First-principles data

ordered AuIn0.5Al1.5 (P-4m2) was studied in HSE06, where its K0 equals 104 GPa.

MgScInAl (Pmmm) was studied in r²SCAN, where its D(E) averaged from about 0.2 eV below to about 0.2 eV above EF equals 0.307 states/eV per atom, its avg. Fermi velocity vF equals 7.602 10⁵ m/s, its orientationally averaged unscreened plasma frequency equals 5.028 eV and its product of resistivity and electron mean free path, averaged over directions equals 16.29 10⁻¹⁶ Ω m².